At the DFT-r2SCAN level, a vacancy of Al next to a vacancy of O in α-Al2O3 (space group R-3c) (in its lowest form at each charge) (remark: not checked against measurements) shows a V_rel (q = -1, EF = VBM) of 4.2 Å^3, a relaxation volume of the defect with charge -1, electron chemical potential at the CBM of -3.8 Å^3, a dΔE_f/dε for (001) in-plane biaxial strain (positive in tension), q = -1, εF = 0 at the VBM of -170 meV/%, a lowest slope of formation energy vs. tensile strain among defect orientations, uniaxial stress along [100], charge -1, Fermi level at the valence band maximum of -95 meV/% and a maximum strain derivative of the defect formation energy over orientations, uniaxial tension along [100], charge state -1, Fermi level at the VBM of -7 meV/%.
According to DFT-r2SCAN, antipolar Pbca-Hf0.5Zr0.5O2 with 6.25% of the host cations replaced by magnesium and 3.12% of the oxygen sites left vacant to compensate (fully relaxed, single Hf15Zr15Mg2O62 SQS) (remark: not checked against measurements) has a shortest edge length of the pseudo-cubic unit cell of 5.029 angstrom, an intermediate pseudo-cubic cell parameter of 5.104 angstrom and a longest pseudocubic lattice parameter of 5.211 angstrom.
At the harmonic transition-state theory on rev-vdW-DF2 level, the splitting of an adsorbed NCCN molecule into 2 CN adspecies on Ru(10-15) (remark: this method missed its lab check on barriers) shows a decadic logarithm of the forward rate coefficient in s⁻¹ at 200 °C of 11.7, a decadic logarithm of the forward rate coefficient in s⁻¹ at 300 °C of 12.0, a decadic logarithm of the forward rate coefficient in s⁻¹ at 400 °C of 12.3 and a lg(k_rev/s⁻¹) at 300 °C, site-normalised, unit coverages of -5.6.
According to DFT-HSE06, the point defect Co_i in GaP has a nearest-neighbor Co-Ga distance (charge state +1) of 2.48 angstrom, a nearest-neighbor Co-P distance (charge state 0) of 2.23 angstrom and a nearest-neighbor Co-P distance (charge state -1) of 2.21 angstrom.
At the CCSD(T)//ωB97X-D3(BJ) level, dissociative electron attachment to gas-phase AlCl2(PH3) producing AlCl2⁻ and PH3 (remark: not checked against measurements) shows a thermodynamic threshold (T = 0 K) of -1.83 eV.
At the LAK on r²SCAN geometries level, As-doped 3C-SiC (F-43m, 4.5×10²⁰ cm⁻³, 0.926% of Si sites substituted) (non-SOC calculation, ordered array of neutral impurities, host at its undoped r2SCAN lattice constants) (remark: the same calculation in HSE06 missed its lab check) shows an EF − E_VBM of 2.407 eV, a m*_opt (electrons) of 0.337 m_e and a Drude plasma frequency of 1.35 eV.
According to r²SCAN+rVV10//rev-vdW-DF2, the dissociation of adsorbed CH3C(O)CHCCH2 into adsorbed CH3C(O)CHCCH and H on the Al/Ir-terminated IrAl(110) surface (remark: the same calculation in rev-vdW-DF2 missed its lab check) has an intrinsic activation energy of the surface step, from the adsorbed reactant of 0.45 eV and an ETS relative to the gas-phase reactant of -2.55 eV.
According to rev-vdW-DF2, the reaction Rh(acac)(cod)(g) → Rh(s) + CH2CO(g) + 5 C2H2(g) + CO(g) + 7/2 H2(g) (acac: acetylacetonate, cod: 1,5-cyclooctadiene) (remark: this method missed its lab check, putting depositions too far uphill) has a reaction energy without zero-point or thermal corrections of 15.59 eV, a free energy of reaction, ΔGr, at 200 °C and a partial pressure of 1 bar for each gas of 7.02 eV, a free energy of reaction, ΔGr, at 300 °C and a partial pressure of 1 bar for each gas of 5.53 eV and a free energy of reaction, ΔGr, at 400 °C and a partial pressure of 1 bar for each gas of 4.02 eV.